Computed values

zinc oxide, (Cu_Zn–N_O) defect complex, charge -1, spin 1/2, about C3v symmetry, nucleus: Zn with 4 O at 1.95 to 1.99 Å, 3.22 Å from the atom with the most spin, mean of 6 alike by PBEsol on HSE06 geometries → quadrupole coupling eQVzz/h of ⁶⁷Zn -4.90 MHz, net spin on the atom (in its Voronoi cell) 0.000 electrons